Simulation summary

r2SCAN+rVV10 run on monolayer Ga₂SSe₂ in the α-In₂Se₃ structure with atomic sequence S–Ga–Se–Ga–Se from bottom to top, relaxed from a polar start, fourfold metal below and sixfold above (remark: not checked against measurements) finished: thickness measured from the bottom atomic plane to the top atomic plane = 6.19 Å, z of the middle anion minus the mean metal z = 0.355 Å, out-of-plane 2D polarisation (positive upwards) = -10.27 pC/m, V(top vacuum) − V(bottom vacuum) = -1.160 V